r2SCAN+rVV10//rev-vdW-DF2 predicts that Ru(dmpd)2 adsorbed on Ru(10-15) precovered with 5.9 NH per nm² (1.69 nm² cell, dmpd: 2,4-dimethylpentadienyl) (remark: the same calculation in rev-vdW-DF2 missed its lab check on clean surfaces; the layer rearranges into a higher form than its reference, and a lower one may exist; the search may have missed a lower arrangement of the layer) has an Ead (negative = bound) of -2.19 eV.
rev-vdW-DF2//r2SCAN+rVV10 predicts that EtSH adsorbed on hydroxylated α-Al2O3(1-102), with 4.1 terminal OH and 4.1 bridging OH per nm² (coverage 0.82 per nm², intact) (remark: not checked against measurements; at best metastable, as a reacted form is lower in r2SCAN+rVV10) has an energy of adsorption, negative when adsorption is favorable of -1.02 eV.
r2SCAN+rVV10 predicts that AlEt3 adsorbed on hydroxylated wurtzite ZnO(0001), with 5.6 bridging OH per nm² (coverage 0.92 per nm², intact) (remark: not checked against measurements; the slab has an unscreened polarization field; counts from the monomer, though the vapour can be largely dimers; at best metastable, as a reacted form is lower in r2SCAN+rVV10; a bond of the surface opens) has an energy of adsorption, negative when adsorption is favorable of -2.74 eV.
optB88-vdW//rev-vdW-DF2 gives SiCl4 on Si-terminated tetragonal WSi2(112) with 12.1 preadsorbed O atoms per nm² (1.24 nm² cell) (remark: the same calculation in rev-vdW-DF2 missed its lab check on clean surfaces; the surface itself rearranges; may include a further rebuilding of the surface) an Ead (negative = bound) of -0.64 eV and an E_ads − E_ads(clean surface), positive if weaker of -0.12 eV.
RPBE//rev-vdW-DF2 gives CH3CH2I adsorbed on Mo(110) precovered with 1.1 PhMe per nm² (1.75 nm² cell) (remark: the same calculation in rev-vdW-DF2 missed its lab check on clean surfaces) an Ead (negative = bound) of -0.41 eV.
optB88-vdW//rev-vdW-DF2 gives Al(acac)Cl2 adsorbed on Al/Cu-terminated η2-CuAl(001) (axes b < c < a) (acac: acetylacetonate) (remark: the same calculation in rev-vdW-DF2 missed its lab check) an Ead (negative = bound) of -2.60 eV and a formation energy E_f with respect to solid aluminum and gaseous CH4, H2O, HCl and H2 of -1.93 eV.
rev-vdW-DF2 gives NO on CO-precovered Rh(111) (9.9 CO/nm²) (1.01 nm² cell) (remark: this method missed its lab check on clean surfaces) an Ead (negative = bound) of -2.09 eV and an E_ads − E_ads(clean surface), positive if weaker of 0.59 eV.